HfN (space group P6$_3$/mmc), (10$\bar{1}$0) surface, 10.8 Å film
functional: DFT-PBE
DOS within ~0.2 eV of E$_F$: 0.370 states/eV per atom

InVO$_3$ (space group R$\bar{3}$)
functional: PET-OMat-S (machine-learned potential)
isotropic shear modulus μ (Hill approximation): 10.49 GPa
Young's modulus (Voigt–Reuss–Hill average): 25.97 GPa
single-crystal elastic constant C11: 37.91 GPa
single-crystal elastic constant C12: 6.55 GPa
single-crystal elastic constant C13: 6.50 GPa
single-crystal elastic constant C33: 34.02 GPa

ZrSiC$_2$ (space group P3m1), neutral zirconium on the silicon site (site 1 of 3), 36-atom cell, from the pure elements
functional: DFT-PBEsol
remark: doubtful: it includes the strain energy of another functional's geometry
E$_f$: -0.78 eV

Li$_2$IrGa (space group F$\bar{4}$3m), silicon dopant on a gallium site, 1 in 8
functional: DFT (r2SCAN)
DOS within ~0.4 eV of E$_F$: 0.288 states/eV per atom